DFT results

crystal & symmetry & system & functional & remark & result \\
\hline
amorphous Ga-Zn-O with Ga:Zn = 2:1 & - & O atom (bonded to 2 Ga and 1 Zn; 2.90 Å from the defect) at an O vacancy with one H 2.8 Å away (charge -1; as H on metal; the missing O was bonded to 2 Ga and 1 Zn; the metals nearest to the vacant site are Ga at 1.5 Å, Ga at 1.5 Å, Zn at 2.6 Å, Ga at 3.5 Å and Zn at 3.5 Å) & LAK on r²SCAN geometries & such values missed their lab check; a learned potential made the glass; metals trap two of the electrons & ¹⁷O NMR quadrupolar coupling parameter C_Q 4.84 MHz \\
bixbyite indium oxide & #206 & F$_\text{i}$ defect, total magnetic moment 2 μB for q = +1 and 1 μB for q = 0 & DD-r²SCAN & the same atoms are lower as another defect; from an extrapolated curve; such values missed their lab check & Franck–Condon energy E$_{FC}$ in final charge state +1, from the ground-state geometry of initial charge state 0 0.82 eV; S$_{HR}$ in charge state +1, from the geometry of charge state 0 28 \\